DFT results

Formula  Case  Method  Remark  Result
MoP (11-25) twin boundary (WC type)  -  r2SCAN  -  shortest Mo-Mo distance 2.60 Å; shortest Mo-P distance 2.32 Å; shortest P-P distance 2.85 Å
(301)[010] symmetric tilt grain boundary in C11b MoSi2  -  r2SCAN  -  shortest Mo-Mo distance 3.03 Å; shortest Mo-Si distance 2.40 Å; shortest Si-Si distance 2.23 Å
Σ29 (423)[11-2] symmetric tilt grain boundary in bcc Mo  -  r2SCAN  -  shortest Mo-Mo distance 2.39 Å
Mo solute at the Σ9 (221)[1-10] STGB in fcc Cu  substitutional at Cu site, 5.21 solute atoms/nm²  r2SCAN  the solute changed the boundary's structure  shortest Mo-Mo distance 2.53 Å; shortest Mo-Cu distance 2.71 Å; Bader charge of the Mo solute 0.46 e; expansion normal to the boundary, relative to the clean one 0.16 Å